Formula & Symmetry & Case & Functional & Remark & Result \\
\hline
monoclinic LaTa$_3$O$_9$ & #12 & $\mathrm{W_{Ta}}$, crystallographic site 4i, (x, y, z) = (0.25, 0, 0.73) & r2SCAN with HSE06 band edges & further charges may be stable & zero phonon line (hole capture at charge 0) 3.21 eV; relaxation energy (hole capture at charge 0) 0.80 eV; mean phonon energy (hole capture at charge 0) 91 meV; lower bound on the Huang Rhys factor (hole capture at charge 0) 8.8; classical barrier to nonradiative capture (hole capture at charge 0) 1.79 eV; emission peak if radiative (hole capture at charge 0) 2.40 eV \\
monoclinic Cu$_2$HgSiTe$_3$Se & #8 & - & r2SCAN+rVV10 & - & rms displacement at 298 K (Se, a) 0.104 Å; rms displacement at 298 K (Se, b) 0.109 Å; rms displacement at 298 K (Se, c) 0.097 Å \\
rhombohedral BaAl$_2$Sb$_2$O$_7$ & #155 & - & DFT-r2SCAN & - & rms displacement along one axis at 0 K (Ba) 0.041 Å; rms displacement along one axis at 0 K (Al) 0.046 Å; rms displacement along one axis at 0 K (Sb) 0.038 Å; rms displacement along one axis at 0 K (O) 0.064 Å \\
orthorhombic SrInAs & #62 & negative charge carriers (e⁻) & r2SCAN with spin–orbit coupling & The undoped crystal's own electrons and holes change the coefficient by 10 μV/K or more up to 10²⁰ per cm³ at 300 K, up to 10²¹ at 600 K and up to 10²¹ at 900 K, and the second set's often at heavier doping and lower temperature too. Those values hang on the overlap, and on giving electrons and holes the same relaxation time. r2SCAN can close a real gap. HSE06 gives these bands no gap & Seebeck coefficient at 600 K (doping 1e+19 per cm³) -7 μV/K \\